First-principles data

r²SCAN+rVV10 predicts that germanium-doped Hf0.5Zr0.5O2 in the polar Pca2_1 phase, Ge on 6.25% of cation sites ((001) film, in-plane biaxial strain -1%, a single quasi-random Hf15Zr15Ge2O64 configuration) has an effective coordination number (ECN) of Ge of 5.7, a mean interatomic distance from Ge to its bonded neighbors of 1.924 Å, an effective coordination number (ECN) of Hf of 6.6, a mean interatomic distance from Hf to its bonded neighbors of 2.116 Å, an effective coordination number (ECN) of Zr of 6.6 and a mean interatomic distance from Zr to its bonded neighbors of 2.133 Å.

r²SCAN+rVV10 gives antipolar orthorhombic (Pbca) ZrO2 with Ge on 6.25% of the cation sites (clamped to the polar phase's (111) plane at -3% biaxial strain, in its own lowest orientation, one quasi-random Zr30Ge2O64 cell) an effective coordination number (ECN) of Ge of 5.8, a mean interatomic distance from Ge to its bonded neighbors of 1.930 Å, an effective coordination number (ECN) of Zr of 6.7, a mean interatomic distance from Zr to its bonded neighbors of 2.128 Å, an effective coordination number (ECN) of O of 3.3 and a mean interatomic distance from O to its bonded neighbors of 2.109 Å.